Relaxed structures from a DFT study of these cases:
- Fe on In's site with added H near the interface of amorphous HfO2 on amorphous In2O3
- Fe on In's site near the interface of amorphous HfO2 on amorphous In2O3

They can include metastable forms and reference structures, such as a clean host or a free molecule. Learned potentials proposed many of the starting structures, and made any amorphous part.

A periodic cell (FeHf40In51O158, charge +3), relaxed in r2SCAN:
250
Lattice="11 0 0 0 11 0 0 0 26.2338" pbc="T T T"
O 10.882 9.511 0.018
Hf 5.323 5.504 0.139
O 10.906 4.543 0.339
O 9.503 7.238 0.33
Hf 7.731 8.245 0.267
O 5.817 9.529 0.266
In 9.781 0.245 0.634
O 1.07 0.857 0.56
O 3.738 6.563 0.621
O 7.678 0.925 0.731
In 1.644 5.707 0.743
O 2.666 3.714 0.991
O 2.743 9.682 1.183
In 5.709 0.416 1.403
In 0.689 2.898 1.385
In 4.356 8.392 1.447
O 3.753 1.314 1.592
O 8.678 9.518 1.681
O 9.869 1.969 1.905
O 6.629 7.612 1.944
In 10.642 8.455 1.946
In 7.916 2.885 1.964
O 5.523 4.791 1.979
O 1.305 7.243 2.237
In 2.115 0.204 2.487
O 6.062 2.147 2.619
In 4.181 3.177 2.621
O 0.847 4.699 2.81
O 8.177 4.728 3.115
O 0.212 10.225 3.151
O 1.263 1.957 3.313
O 5.639 10.267 3.271
In 6.422 6.081 3.373
O 4.282 7.603 3.447
In 7.459 9.137 3.373
In 10.11 5.477 3.598
O 9.653 7.555 3.646
In 2.425 6.547 3.803
In 10.226 1.415 3.973
O 8.219 1.99 4.022
O 3.401 4.617 4.076
In 6.34 1 4.568
O 4.244 2.112 4.576
In 1.521 3.635 4.576
O 2.697 10.635 4.557
O 6.928 7.621 4.816
O 10.332 3.503 4.882
In 4.299 9.189 4.91
O 7.99 10.433 4.926
In 0.85 9.673 5.101
In 8.092 3.759 5.183
O 6.25 5.084 5.252
O 2.332 8.104 5.328
O 1.116 5.673 5.431
In 4.673 3.795 5.743
O 9.099 5.627 5.671
In 8.913 7.681 5.652
O 10.703 0.496 5.792
In 3.247 1.008 6.137
O 6.6 2.561 6.077
O 5.146 10.89 6.132
O 1.831 2.649 6.404
O 10.493 8.85 6.494
In 5.877 6.595 6.692
In 8.987 10.538 6.748
In 10.676 4.773 6.803
O 4.741 8.298 6.846
In 2.412 6.714 6.927
O 4.048 5.39 7.035
O 7.844 8.644 7.306
O 4.209 2.531 7.503
In 0.376 1.592 7.579
O 1.954 0.004 7.66
O 9.911 3.056 7.717
In 5.915 9.74 7.885
In 6.121 1.885 8.006
O 7.507 0.336 8.121
O 1.38 5.083 8.11
O 9.587 5.82 8.435
In 2.934 3.817 8.54
O 1.66 7.717 8.522
O 10.151 10.987 8.549
O 6.586 6.421 8.635
In 0.58 9.434 8.574
O 7.059 3.404 8.974
In 8.355 7.471 8.963
O 4.823 0.273 9.055
O 1.588 2.274 9.387
In 9.047 3.898 9.456
In 2.772 0.532 9.634
In 0.438 6.316 9.564
O 10.161 8.225 9.715
O 6.729 9.497 9.928
In 8.579 0.199 10.033
In 6.12 4.927 10.025
O 4.148 4.436 10.088
O 4.606 8.05 10.327
O 1.529 10.047 10.429
O 9.498 2.044 10.639
O 10.648 4.686 10.634
O 3.514 7.363 10.876
In 0.473 2.817 11.15
O 7.844 7.449 11.107
Fe 6.141 8.091 11.074
In 5.424 10.992 11.089
O 7.794 4.413 11.332
O 3.669 0.977 11.502
O 0.881 6.953 11.563
O 7.175 0.904 11.703
O 5.735 6.279 11.786
In 9.911 8.16 11.783
O 9.198 10.155 11.822
O 2.032 4.112 11.928
In 2.056 8.661 11.852
In 3.773 5.34 11.99
In 8.322 2.655 12.404
O 5.956 9.266 12.394
In 7.653 5.96 12.736
O 0.986 1.488 12.788
In 0.3 5.334 12.859
In 3.032 2.344 13.027
O 10.221 3.558 13.024
O 4.604 3.698 13.117
O 0.319 8.996 13.246
In 10.606 10.925 13.24
O 9.543 6.755 13.275
In 7.579 10.397 13.289
O 3.271 9.177 13.419
O 9.183 1.307 13.924
O 3.668 6.173 13.994
O 7.103 2.942 14.109
O 1.552 3.799 14.412
O 3.706 1.026 14.595
O 6.863 5.508 14.552
O 8.868 9.26 14.629
Hf 0.098 2.529 14.656
O 0.718 6.295 14.751
Hf 4.251 7.99 14.773
In 2.29 10.453 14.791
Hf 5.492 3.999 14.864
O 6.914 0.176 15.112
Hf 10.491 7.91 15.149
O 6.146 7.998 15.065
O 0.514 0.456 15.178
Hf 2.396 5.373 15.519
Hf 7.975 2.037 15.698
O 9.591 3.446 15.68
O 1.272 8.784 15.69
O 3.622 3.763 15.923
O 3.865 9.666 16.11
Hf 4.922 0.558 16.228
O 9.148 6.392 16.168
O 5.932 2.461 16.316
Hf 7.094 6.686 16.299
O 3.366 7.076 16.37
Hf 8.158 9.937 16.511
O 9.218 0.675 16.619
O 0.882 2.408 16.659
O 5.696 5.228 16.683
O 9.935 8.926 16.945
Hf 9.35 4.661 17.295
O 1.79 4.978 17.394
O 7.245 8.347 17.436
Hf 2.318 8.479 17.422
Hf 0.136 0.75 17.47
O 8.026 3.128 17.541
O 6.351 10.805 17.475
O 3.58 1.042 17.598
Hf 2.594 3.045 17.663
O 1.363 10.242 18.027
Hf 6.263 3.934 18.066
O 0.785 7.372 18.124
O 7.645 5.569 18.237
O 4.429 3.309 18.564
O 10.609 4.416 18.766
O 8.551 10.103 18.8
O 10.053 1.501 19.035
O 1.495 1.592 18.987
Hf 10.196 8.564 18.993
Hf 6.548 9.616 19.08
O 3.219 8.965 19.228
Hf 2.922 0.074 19.437
Hf 1.26 5.741 19.367
O 5.823 7.816 19.523
O 2.138 3.812 19.628
O 3.192 6.186 19.639
O 9.004 7.253 19.83
O 4.976 10.711 19.866
Hf 0.216 2.881 20.135
O 6.115 4.457 20.103
Hf 7.129 6.382 20.254
Hf 8.926 0.503 20.418
O 10.54 9.947 20.391
Hf 4.089 3.605 20.523
O 7.201 1.754 20.572
O 0.449 7.468 20.605
Hf 4.035 7.585 20.625
O 3.65 1.637 20.806
O 7.19 10.188 21.015
O 0.31 4.905 21.156
O 1.98 10.65 21.246
O 9.569 2.429 21.323
O 8.451 5.104 21.282
Hf 5.63 0.725 21.524
O 5.482 6.58 21.65
Hf 7.469 3.439 21.814
Hf 0.871 9.065 21.85
Hf 9.874 6.525 21.863
O 1.082 2.421 21.972
O 3.196 4.671 21.958
O 7.814 7.542 21.995
O 5.379 2.816 22.131
O 2.752 7.943 22.144
O 9.256 0.102 22.378
O 10 8.502 22.688
O 4.259 10.863 22.715
Hf 2.483 1.026 22.816
Hf 8.017 9.523 22.888
Hf 1.306 4.417 23.003
O 6.503 4.716 23.249
Hf 10.225 1.719 23.269
O 0.512 6.396 23.253
O 6.762 0.268 23.484
O 8.218 2.731 23.492
Hf 6.618 6.721 23.492
Hf 4.446 4.348 23.565
O 6.17 8.757 23.67
O 0.8 0.499 23.758
O 2.973 2.788 23.798
O 9.022 6.281 23.924
O 1.166 8.951 23.912
O 10.738 3.603 23.954
Hf 2.642 7.263 24.144
O 4.671 6.321 24.216
O 2.514 5.202 24.436
Hf 5.03 10.273 24.534
Hf 10.441 7.851 24.747
O 3.124 0.397 24.843
O 8.578 9.04 24.818
O 9.345 1.088 25.012
O 3.537 8.882 24.995
Hf 7.403 1.738 25.076
In 9.355 4.648 25.225
O 5.457 1.106 25.549
O 4.914 3.797 25.473
O 6.84 6.607 25.63
Hf 1.783 10.089 25.607
O 1.232 7.278 25.662
In 3.468 2.215 25.867
O 7.82 3.55 26.131

A periodic cell (FeHf40In51O158, charge +3), relaxed in r2SCAN:
250
Lattice="11 0 0 0 11 0 0 0 26.2338" pbc="T T T"
O 10.907 9.519 0.031
Hf 5.385 5.519 0.178
O 9.526 7.231 0.319
Hf 7.735 8.24 0.258
O 5.855 9.514 0.254
O 10.952 4.591 0.4
In 9.824 0.251 0.616
O 1.104 0.858 0.557
O 3.789 6.566 0.625
O 7.728 0.913 0.73
In 1.704 5.762 0.754
O 2.717 3.732 0.986
O 2.814 9.696 1.161
In 5.747 0.39 1.387
In 0.764 2.917 1.36
In 4.394 8.376 1.505
O 3.796 1.316 1.585
O 8.673 9.459 1.714
O 9.925 2.003 1.862
O 6.588 7.506 1.902
In 7.95 2.861 1.98
O 5.557 4.733 1.996
In 10.642 8.429 1.962
O 1.387 7.338 2.222
In 2.151 0.191 2.467
O 6.105 2.099 2.636
In 4.208 3.139 2.649
O 0.971 4.814 2.871
O 8.23 4.668 3.119
O 0.195 10.263 3.125
O 5.634 10.188 3.226
O 1.365 1.994 3.276
In 6.494 5.964 3.409
In 7.448 9.039 3.375
O 4.235 7.538 3.478
In 10.125 5.433 3.617
O 9.766 7.532 3.748
In 2.366 6.498 3.838
In 10.318 1.419 3.882
O 8.277 1.897 4.044
O 3.48 4.533 4.146
In 6.347 0.916 4.522
O 2.673 10.569 4.514
O 4.325 1.984 4.615
In 1.559 3.638 4.619
O 10.407 3.472 4.785
O 6.995 7.523 4.761
In 4.227 9.07 4.923
O 7.844 10.316 4.998
In 0.793 9.627 5.075
In 8.241 3.601 5.319
O 6.36 4.923 5.305
O 2.244 8.086 5.384
O 1.243 5.626 5.538
O 10.732 0.517 5.714
O 9.133 5.534 5.685
In 4.744 3.678 5.779
In 8.883 7.574 5.779
In 3.188 0.897 6.111
O 6.702 2.372 6.158
O 5.078 10.692 6.179
O 1.844 2.615 6.439
O 10.329 8.927 6.504
In 9.001 10.648 6.647
O 4.616 7.935 6.808
In 10.722 4.905 6.917
In 6.045 6.329 6.866
In 2.593 6.724 7.034
O 4.177 5.211 7.18
In 0.332 1.626 7.538
O 4.215 2.336 7.478
O 9.664 3.105 7.482
O 7.403 7.913 7.453
O 1.896 10.925 7.611
In 6.028 1.38 7.829
In 5.742 9.396 7.879
O 1.505 5.022 8.115
O 7.425 10.791 8.085
O 10.067 6.455 8.212
O 10.145 0.12 8.413
In 2.916 3.613 8.476
O 7.184 5.284 8.572
O 1.7 7.692 8.644
In 0.404 9.306 8.573
O 4.765 10.976 9.036
In 8.349 7.106 9.158
In 8.685 3.508 9.329
O 1.478 2.199 9.37
O 6.651 2.443 9.533
In 2.7 0.395 9.58
In 0.635 6.068 9.683
O 5.617 7.995 9.664
O 9.615 8.83 9.704
In 5.963 4.443 10.044
In 8.696 10.845 9.992
O 3.98 4.256 10.133
O 10.309 4.482 10.142
O 1.401 10.016 10.409
O 9.322 1.879 10.647
In 5.618 0.9 10.864
O 6.855 10.223 10.945
In 0.313 2.886 11.094
O 7.845 7.365 11.18
Fe 5.36 7.71 11.238
O 3.629 1.206 11.297
O 7.648 4.295 11.322
O 3.632 7.43 11.284
O 0.526 7.165 11.449
O 1.599 4.708 11.488
O 5.601 6.034 11.58
In 9.709 8.294 11.805
In 1.957 8.683 11.861
In 3.539 5.283 11.985
O 9.184 10.336 12.03
In 8.305 2.65 12.463
O 6.683 1.336 12.559
In 7.672 5.909 12.687
O 5.578 8.479 12.684
O 0.961 1.594 12.762
O 10.205 3.7 12.909
In 0.208 5.521 12.934
In 3.039 2.202 13.045
O 4.487 3.687 13.074
In 7.312 10.392 13.127
O 0.282 9.019 13.3
O 9.489 6.81 13.351
O 3.177 9.182 13.465
In 10.504 10.944 13.456
O 9.299 1.562 14.039
O 3.693 6.178 13.971
O 7.286 3.438 14.249
O 1.627 3.927 14.169
O 6.503 5.933 14.369
O 3.71 0.987 14.583
Hf 0.142 2.664 14.61
O 8.864 9.389 14.589
Hf 4.363 8.039 14.675
Hf 5.452 4.155 14.808
O 0.699 6.356 14.813
In 2.275 10.453 14.856
O 6.96 0.294 15.093
Hf 10.457 7.996 15.143
O 0.554 0.563 15.194
O 6.235 8.385 15.228
Hf 2.412 5.45 15.498
Hf 8.008 2.153 15.671
O 9.705 3.59 15.711
O 1.235 8.833 15.729
O 3.615 3.826 15.882
O 9.083 6.454 16.12
O 3.886 9.693 16.086
Hf 4.97 0.617 16.203
O 5.932 2.544 16.249
Hf 7.09 6.818 16.275
O 3.409 7.142 16.287
Hf 8.123 10.021 16.458
O 9.224 0.744 16.621
O 0.959 2.501 16.588
O 5.747 5.292 16.614
O 9.908 8.98 16.921
Hf 9.359 4.76 17.304
Hf 0.168 0.848 17.44
O 1.836 5.059 17.388
Hf 2.36 8.524 17.396
O 8.056 3.205 17.521
O 7.321 8.391 17.495
O 6.345 10.825 17.46
O 3.631 1.111 17.582
Hf 2.622 3.119 17.656
Hf 6.284 4.002 18.027
O 1.403 10.327 17.968
O 0.803 7.442 18.121
O 7.627 5.65 18.218
O 4.455 3.397 18.54
O 10.639 4.488 18.755
O 8.571 10.182 18.801
O 1.524 1.674 18.946
O 10.089 1.57 19.028
Hf 10.198 8.626 18.968
Hf 6.583 9.668 19.087
O 3.233 9.028 19.206
Hf 2.952 0.135 19.407
Hf 1.283 5.811 19.366
O 5.843 7.873 19.517
O 2.167 3.88 19.625
O 3.216 6.26 19.62
O 9.03 7.299 19.816
O 4.999 10.757 19.863
Hf 0.246 2.948 20.131
O 6.149 4.497 20.079
Hf 7.15 6.429 20.244
Hf 8.961 0.557 20.408
O 10.57 9.997 20.37
Hf 4.125 3.659 20.515
O 7.234 1.795 20.564
O 0.47 7.517 20.605
Hf 4.06 7.652 20.612
O 3.68 1.693 20.782
O 7.215 10.232 21.022
O 0.332 4.953 21.154
O 2.008 10.706 21.221
O 9.6 2.486 21.32
O 8.478 5.149 21.262
Hf 5.66 0.771 21.518
O 5.5 6.627 21.628
Hf 7.502 3.482 21.805
Hf 0.894 9.121 21.837
Hf 9.902 6.568 21.856
O 1.112 2.475 21.966
O 3.227 4.712 21.956
O 7.843 7.579 21.991
O 5.41 2.857 22.117
O 2.773 8.002 22.127
O 9.289 0.145 22.368
O 10.025 8.546 22.684
O 4.289 10.911 22.711
Hf 2.51 1.067 22.808
Hf 8.048 9.565 22.886
Hf 1.332 4.455 23.003
O 6.529 4.757 23.224
O 0.56 6.439 23.242
Hf 10.253 1.767 23.262
O 6.795 0.301 23.488
O 8.239 2.758 23.485
Hf 6.63 6.758 23.475
Hf 4.475 4.388 23.568
O 0.825 0.538 23.733
O 6.194 8.794 23.653
O 3.017 2.817 23.797
O 9.08 6.306 23.917
O 1.185 8.99 23.903
O 10.774 3.643 23.981
Hf 2.664 7.292 24.116
O 4.691 6.363 24.194
O 2.543 5.231 24.435
Hf 5.056 10.294 24.526
Hf 10.47 7.88 24.741
O 3.147 0.422 24.844
O 8.595 9.053 24.823
O 9.382 1.111 25.002
O 3.563 8.908 24.961
Hf 7.446 1.763 25.073
In 9.402 4.706 25.272
O 4.965 3.835 25.472
O 5.497 1.122 25.557
O 6.884 6.601 25.594
Hf 1.823 10.094 25.606
O 1.27 7.315 25.652
In 3.53 2.238 25.862
O 7.872 3.562 26.143

A periodic cell (FeHf40In51O158, charge +3), relaxed in r2SCAN:
250
Lattice="11 0 0 0 11 0 0 0 26.2338" pbc="T T T"
O 10.899 9.533 0.034
Hf 5.369 5.512 0.165
O 9.521 7.239 0.329
Hf 7.735 8.241 0.282
O 5.841 9.521 0.276
O 10.941 4.604 0.426
O 1.111 0.88 0.544
In 9.807 0.255 0.627
O 3.777 6.564 0.628
O 7.727 0.921 0.742
In 1.696 5.777 0.79
O 2.728 3.745 0.978
O 2.808 9.736 1.144
In 0.777 2.917 1.325
In 5.758 0.401 1.413
In 4.361 8.387 1.472
O 3.819 1.341 1.603
O 8.678 9.48 1.73
O 9.932 2.014 1.855
O 6.612 7.536 1.931
In 7.967 2.888 1.989
O 5.588 4.744 1.981
In 10.661 8.469 1.966
O 1.417 7.403 2.218
In 2.166 0.224 2.458
O 6.139 2.113 2.651
In 4.25 3.161 2.657
O 1.032 4.887 2.865
O 8.301 4.73 2.995
O 0.219 10.307 3.124
O 1.391 2.042 3.248
O 5.668 10.246 3.282
In 6.588 5.941 3.381
In 7.437 9.06 3.389
O 4.233 7.614 3.457
In 10.152 5.443 3.582
O 9.796 7.553 3.723
In 2.398 6.564 3.837
In 10.348 1.473 3.872
O 8.313 1.977 4.085
O 3.551 4.566 4.138
O 2.715 10.646 4.507
In 6.406 0.965 4.57
O 4.406 2.024 4.645
In 1.628 3.686 4.586
O 10.475 3.524 4.764
O 7.02 7.502 4.757
In 4.252 9.131 4.91
O 7.875 10.329 5.041
In 0.845 9.714 5.076
O 6.468 4.888 5.289
O 2.284 8.159 5.395
In 8.339 3.594 5.471
O 1.352 5.673 5.534
O 10.745 0.582 5.701
O 9.2 5.588 5.661
In 8.958 7.638 5.715
In 4.812 3.712 5.801
In 3.267 0.948 6.123
O 5.113 10.71 6.206
O 6.792 2.323 6.254
O 1.931 2.671 6.401
O 10.383 9.002 6.485
In 9.015 10.694 6.689
In 6.145 6.407 6.776
O 4.683 7.978 6.795
In 10.827 5.009 6.881
In 2.697 6.783 7.032
O 4.272 5.264 7.153
O 7.499 8.077 7.349
O 9.713 3.235 7.437
In 0.379 1.742 7.461
O 4.273 2.355 7.524
O 1.946 10.971 7.572
In 5.8 9.469 7.837
In 6.114 1.511 8.034
O 1.604 5.087 8.113
O 10.222 6.564 8.155
O 7.483 10.848 8.297
O 10.221 0.252 8.352
In 3.005 3.679 8.504
O 7.24 5.481 8.481
In 0.483 9.355 8.486
O 1.815 7.773 8.636
In 8.467 7.23 9.004
O 4.82 0.059 9.133
O 1.487 2.29 9.316
In 8.774 3.642 9.333
In 2.643 0.481 9.546
O 6.869 2.749 9.458
O 9.696 8.983 9.617
In 0.729 6.148 9.661
O 5.862 8.108 9.664
In 6.077 4.667 10.031
In 8.918 10.99 10.002
O 4.095 4.343 10.113
O 10.425 4.543 10.129
O 1.345 10.1 10.367
O 9.414 1.94 10.677
O 8.387 7.108 11.004
In 0.371 2.933 11.117
Fe 5.204 7.991 11.135
In 5.211 0.506 11.197
O 3.58 7.316 11.236
O 3.403 1.363 11.332
O 4.399 9.534 11.284
O 7.672 4.373 11.401
O 0.69 7.181 11.456
O 1.688 4.655 11.605
O 5.674 6.234 11.568
In 9.916 8.302 11.722
In 2.132 8.794 11.756
O 6.982 0.764 12.026
In 3.661 5.281 11.985
O 9.019 10.19 11.99
In 8.218 2.624 12.4
O 6.263 8.413 12.472
In 7.611 6.155 12.638
O 0.861 1.588 12.777
O 10.185 3.719 12.92
In 0.184 5.543 12.905
O 4.471 3.635 13.073
In 2.893 2.298 13.181
O 0.412 9.167 13.228
O 9.552 6.95 13.41
In 7.298 10.082 13.353
In 10.419 10.953 13.394
O 3.223 9.016 13.543
O 9.21 1.534 13.986
O 7.044 3.086 14.111
O 3.897 6.035 14.124
O 1.601 3.837 14.238
O 3.668 0.893 14.535
O 6.797 5.705 14.465
Hf 0.039 2.642 14.612
O 8.892 9.38 14.662
Hf 5.425 4.147 14.791
O 0.757 6.338 14.777
Hf 4.296 7.97 14.85
In 2.189 10.369 14.773
O 6.895 0.233 15.101
O 0.5 0.546 15.19
Hf 10.441 7.936 15.177
O 6.204 8.248 15.162
Hf 2.407 5.385 15.532
Hf 7.926 2.115 15.665
O 9.561 3.574 15.662
O 1.198 8.802 15.75
O 3.583 3.743 15.897
Hf 4.894 0.584 16.219
O 9.154 6.45 16.196
O 3.819 9.668 16.155
O 5.88 2.525 16.284
Hf 7.117 6.763 16.291
O 3.319 7.091 16.392
Hf 8.122 10.014 16.539
O 9.181 0.752 16.616
O 0.847 2.506 16.619
O 5.684 5.31 16.625
O 9.895 8.99 16.965
Hf 9.328 4.705 17.32
Hf 0.119 0.818 17.436
O 1.791 5.011 17.396
Hf 2.298 8.53 17.444
O 7.994 3.177 17.527
O 7.277 8.373 17.493
O 6.297 10.814 17.472
O 3.564 1.086 17.589
Hf 2.566 3.071 17.672
Hf 6.222 3.989 18.013
O 1.342 10.3 18.023
O 0.757 7.408 18.14
O 7.61 5.621 18.206
O 4.402 3.37 18.548
O 10.6 4.452 18.777
O 8.523 10.177 18.806
O 10.05 1.542 19.034
O 1.483 1.646 18.957
Hf 10.171 8.601 18.991
Hf 6.534 9.649 19.099
O 3.186 9.009 19.254
Hf 2.906 0.115 19.441
Hf 1.246 5.781 19.38
O 5.804 7.852 19.53
O 2.127 3.851 19.639
O 3.179 6.228 19.632
O 8.992 7.279 19.827
O 4.961 10.748 19.871
Hf 0.212 2.92 20.142
O 6.11 4.488 20.07
Hf 7.118 6.409 20.25
Hf 8.927 0.542 20.422
O 10.526 9.975 20.392
Hf 4.09 3.644 20.519
O 7.204 1.778 20.578
O 0.438 7.495 20.619
Hf 4.026 7.615 20.63
O 3.64 1.677 20.802
O 7.182 10.215 21.03
O 0.3 4.935 21.168
O 1.963 10.698 21.247
O 9.571 2.467 21.328
O 8.446 5.134 21.268
Hf 5.631 0.757 21.528
O 5.478 6.604 21.645
Hf 7.473 3.466 21.814
Hf 0.863 9.1 21.849
Hf 9.87 6.552 21.871
O 1.077 2.457 21.986
O 3.196 4.704 21.955
O 7.817 7.567 21.999
O 5.381 2.85 22.119
O 2.744 7.98 22.143
O 9.266 0.134 22.384
O 10 8.531 22.696
O 4.264 10.891 22.718
Hf 2.493 1.063 22.824
Hf 8.024 9.555 22.898
Hf 1.308 4.447 23.014
O 6.511 4.745 23.234
Hf 10.234 1.757 23.273
O 0.523 6.425 23.258
O 6.768 0.293 23.49
O 8.221 2.741 23.484
Hf 6.623 6.746 23.492
Hf 4.452 4.388 23.564
O 6.178 8.782 23.671
O 0.816 0.535 23.774
O 2.996 2.818 23.802
O 9.045 6.299 23.929
O 1.165 8.983 23.911
O 10.753 3.634 24.001
Hf 2.648 7.289 24.136
O 4.682 6.356 24.214
O 2.532 5.229 24.43
Hf 5.047 10.294 24.538
O 3.152 0.433 24.846
Hf 10.453 7.877 24.751
O 8.58 9.055 24.835
O 9.366 1.108 25.011
O 3.546 8.91 24.972
Hf 7.433 1.768 25.086
In 9.394 4.712 25.291
O 4.965 3.823 25.459
O 5.495 1.116 25.573
O 6.871 6.606 25.616
Hf 1.804 10.121 25.591
O 1.249 7.301 25.66
In 3.535 2.241 25.87
O 7.865 3.56 26.138

A periodic cell (FeHf40In51O158, charge +3), relaxed in r2SCAN:
250
Lattice="11 0 0 0 11 0 0 0 26.2338" pbc="T T T"
O 10.905 9.522 0.029
Hf 5.374 5.5 0.164
O 9.526 7.228 0.314
Hf 7.742 8.235 0.265
O 5.846 9.507 0.269
O 10.959 4.59 0.396
O 1.12 0.861 0.549
In 9.821 0.254 0.599
O 3.785 6.55 0.639
O 7.733 0.915 0.723
In 1.699 5.768 0.764
O 2.737 3.729 0.98
O 2.809 9.697 1.15
In 0.783 2.915 1.343
In 5.768 0.386 1.4
In 4.385 8.373 1.48
O 3.821 1.313 1.593
O 8.687 9.478 1.709
O 9.944 2 1.845
O 6.635 7.517 1.93
In 7.975 2.862 1.974
O 5.59 4.735 1.984
In 10.653 8.457 1.963
O 1.381 7.351 2.234
In 2.175 0.197 2.459
O 6.137 2.104 2.633
In 4.243 3.14 2.645
O 1.003 4.831 2.854
O 8.287 4.67 3.09
O 0.232 10.273 3.144
O 1.395 2.007 3.262
O 5.697 10.212 3.266
In 6.57 5.939 3.389
In 7.481 9.023 3.385
O 4.244 7.583 3.461
In 10.16 5.449 3.606
O 9.725 7.548 3.712
In 2.401 6.53 3.836
In 10.354 1.421 3.861
O 8.316 1.896 4.041
O 3.521 4.547 4.133
In 6.409 0.923 4.537
O 2.74 10.598 4.508
O 4.397 1.999 4.618
In 1.595 3.66 4.598
O 10.447 3.481 4.763
O 6.992 7.496 4.782
In 4.289 9.094 4.926
O 7.898 10.272 5.048
In 0.867 9.68 5.098
O 6.441 4.886 5.288
In 8.321 3.589 5.358
O 2.299 8.116 5.399
O 1.283 5.653 5.517
O 10.759 0.545 5.705
O 9.19 5.572 5.678
In 4.792 3.7 5.767
In 8.924 7.619 5.75
In 3.273 0.919 6.111
O 6.805 2.329 6.184
O 5.16 10.705 6.203
O 1.921 2.641 6.408
O 10.396 8.944 6.501
In 9.044 10.655 6.68
In 6.126 6.371 6.796
O 4.68 7.967 6.82
In 10.776 4.977 6.924
In 2.673 6.748 7.031
O 4.253 5.25 7.141
O 7.474 7.981 7.425
In 0.384 1.69 7.477
O 4.287 2.368 7.465
O 9.703 3.166 7.454
O 1.964 10.935 7.566
In 6.106 1.433 7.886
In 5.798 9.421 7.901
O 1.574 5.053 8.092
O 10.165 6.522 8.235
O 7.514 10.816 8.265
O 10.264 0.156 8.363
In 2.973 3.632 8.459
O 7.246 5.351 8.52
In 0.481 9.284 8.527
O 1.809 7.706 8.662
O 4.809 0.038 9.03
In 8.41 7.15 9.117
O 1.499 2.237 9.318
In 8.732 3.567 9.323
In 2.694 0.434 9.544
O 6.729 2.528 9.534
In 0.738 6.078 9.698
O 9.685 8.902 9.679
O 5.778 8.141 9.76
In 6.014 4.531 10.01
In 8.93 10.95 9.976
O 4.023 4.296 10.095
O 10.398 4.496 10.112
O 1.417 10.041 10.374
O 9.422 1.914 10.624
In 5.495 0.834 10.906
In 0.376 2.906 11.092
O 7.937 7.384 11.128
O 3.542 1.303 11.268
O 7.729 4.348 11.288
Fe 5.465 7.863 11.346
O 3.748 7.556 11.369
O 1.673 4.751 11.51
O 5.636 6.041 11.52
O 0.59 7.197 11.452
O 5.822 9.834 11.513
In 9.757 8.293 11.772
In 2.003 8.744 11.847
In 3.641 5.324 11.965
O 8.914 10.251 11.977
O 6.914 1.155 12.271
In 8.3 2.684 12.419
In 7.634 5.975 12.654
O 0.931 1.611 12.759
O 10.207 3.716 12.889
In 0.218 5.528 12.919
O 5.883 8.089 12.968
In 2.974 2.244 13.07
O 4.48 3.658 13.061
O 0.253 9.098 13.248
In 7.083 10.223 13.189
O 9.501 6.833 13.345
O 3.191 9.108 13.512
In 10.238 10.866 13.537
O 9.243 1.592 14.009
O 3.825 6.076 14.065
O 7.172 3.348 14.179
O 1.599 3.919 14.181
O 6.625 5.898 14.438
O 3.653 0.957 14.561
Hf 0.106 2.638 14.579
O 8.807 9.382 14.575
Hf 5.401 4.185 14.795
O 0.72 6.372 14.784
Hf 4.362 8.005 14.755
In 2.196 10.427 14.795
O 6.867 0.281 15.063
Hf 10.421 7.958 15.149
O 0.468 0.535 15.164
O 6.187 8.391 15.43
Hf 2.394 5.424 15.509
Hf 7.939 2.146 15.646
O 9.648 3.57 15.679
O 1.177 8.822 15.709
O 3.58 3.791 15.886
O 3.8 9.699 16.105
Hf 4.898 0.6 16.198
O 9.111 6.449 16.155
O 5.883 2.538 16.251
O 3.34 7.132 16.315
Hf 7.097 6.796 16.352
Hf 8.049 9.996 16.465
O 9.147 0.724 16.581
O 0.913 2.471 16.57
O 5.695 5.304 16.632
O 9.875 9.012 16.899
Hf 9.342 4.718 17.294
Hf 0.101 0.828 17.415
O 1.786 5.033 17.38
Hf 2.297 8.54 17.389
O 6.276 10.764 17.445
O 8.01 3.189 17.5
O 3.589 1.105 17.593
O 7.403 8.352 17.593
Hf 2.575 3.091 17.657
Hf 6.237 3.986 18.015
O 1.351 10.329 17.96
O 0.743 7.433 18.11
O 7.611 5.623 18.216
O 4.411 3.386 18.536
O 10.607 4.463 18.756
O 8.53 10.215 18.794
O 1.477 1.659 18.938
Hf 10.131 8.613 18.944
O 10.043 1.568 19.008
Hf 6.554 9.651 19.098
O 3.17 9.017 19.212
Hf 2.907 0.124 19.409
Hf 1.242 5.803 19.36
O 5.8 7.854 19.504
O 2.13 3.866 19.623
O 3.177 6.24 19.615
O 9.003 7.277 19.837
O 4.958 10.735 19.866
Hf 0.216 2.933 20.125
O 6.111 4.49 20.07
Hf 7.116 6.417 20.248
O 10.533 9.973 20.348
Hf 8.931 0.554 20.402
Hf 4.088 3.649 20.508
O 7.202 1.784 20.559
O 0.445 7.495 20.6
Hf 4.021 7.637 20.599
O 3.647 1.68 20.779
O 7.186 10.222 21.026
O 0.301 4.941 21.153
O 1.965 10.704 21.226
O 9.573 2.474 21.312
O 8.444 5.137 21.26
Hf 5.627 0.758 21.511
O 5.471 6.626 21.63
Hf 7.47 3.47 21.801
Hf 0.863 9.103 21.819
O 3.199 4.706 21.95
Hf 9.873 6.555 21.85
O 1.084 2.463 21.968
O 7.814 7.572 21.992
O 5.379 2.848 22.111
O 2.747 7.992 22.12
O 9.277 0.133 22.361
O 10.004 8.534 22.676
O 4.267 10.896 22.71
Hf 2.488 1.06 22.811
Hf 8.031 9.558 22.886
Hf 1.308 4.449 23
O 6.505 4.75 23.218
O 0.535 6.431 23.245
Hf 10.235 1.76 23.254
O 6.776 0.294 23.485
O 8.217 2.746 23.473
Hf 6.611 6.75 23.479
Hf 4.45 4.38 23.559
O 6.184 8.786 23.667
O 0.812 0.543 23.756
O 2.998 2.81 23.795
O 9.055 6.302 23.917
O 1.167 8.987 23.892
O 10.75 3.638 23.978
Hf 2.648 7.287 24.108
O 4.675 6.353 24.202
O 2.526 5.226 24.427
Hf 5.047 10.292 24.525
Hf 10.46 7.875 24.733
O 3.146 0.418 24.84
O 8.592 9.054 24.823
O 9.365 1.108 24.991
O 3.552 8.9 24.956
Hf 7.432 1.765 25.07
In 9.399 4.711 25.276
O 4.966 3.815 25.455
O 5.495 1.109 25.564
O 6.866 6.604 25.605
Hf 1.814 10.094 25.593
O 1.264 7.316 25.651
In 3.531 2.225 25.862
O 7.871 3.562 26.137
